| compound | case | theory | remark | segregation energy relative to a substitutional site in bulk Au (negative = favorable segregation) [eV] |
|---|---|---|---|---|
| S at the Σ5 (310)[001] symmetric tilt grain boundary in fcc Au | substituting for Au 0.7 Å from the boundary plane, one solute atom per 0.54 nm² | r2SCAN | this method missed its lab check | -0.59 |